Computed values

MoSe6W2 [P-6m2], +1.5% biaxial strain in the (0001) plane by HSE06+D3 -> computed smallest direct gap 1.588 eV, harmonic average of the effective mass of holes over crystal directions 0.803 m0, E_strained − E_unstrained 6.636 meV atom⁻¹, mean in-plane stress σ_∥ (positive = tensile) 3.416 GPa